Compound & Symmetry & Case & Functional & Remark & Result \\
\hline
Rh & Fm-3m & solute Ru on the (111) surface, unreconstructed, with the B step (close-packed, with a triangular microfacet), on the vicinal (332) surface with terraces 12.3 Å wide, one Ru per 8.0 Å of step, with Ru in place of a top-layer Rh atom at the step's foot & GGA-PBEsol & converged only to about 0.04 eV & work function change relative to the clean surface 0.09 eV \\
clean α-Al2O3(0001) & - & S atom (bonded to C, and to Al of the surface) of intact adsorbed COS, coverage 0.73 per nm² & r²SCAN on r²SCAN+rVV10 geometries & - & Q_Bader of S (ground state) -0.31 e; Bader charge on core-ionised S, counting the hole's positive charge -0.14 e; ΔN_Bader of the adsorbate (core-hole state minus ground state, overestimates charge transfer) 0.28 \\
As2Se3 (diarsenic triselenide) & C2/m & arsenic-site vanadium, on the 4i site with 6 Se neighbours at a mean 2.68 Å, with the pure elements as reservoirs & HSE & a hybrid suits this metal reservoir poorly; not checked against measurements & defect formation energy at mid-gap -3.02 eV; most stable charge state with the Fermi level at midgap 0.00 e; defect formation energy at the valence band maximum (q = 0) -3.02 eV; defect formation energy at the valence band maximum (q = -1) -2.27 eV \\
hydroxyl-covered wurtzite-type ZnO(0001) bearing 5.6 bridge-bonded OH groups per square nanometer & - & surface Zn atom (bonded to 3 O, and to C of the adsorbate; 1.0 Å below the adsorbate-free surface's top heavy atom) beside reacted AlMe3 (split into C2H6Al (on O) and CH3 (on Zn)), coverage 0.92 per nm² & r²SCAN ΔSCF on r²SCAN+rVV10 geometries & its lab check passed, but had no case like this; the slab has an unscreened polarization field; other products may be lower & Zn 2p3/2 XPS shift due to final-state effects, measured from the substrate's own peak -0.20 eV \\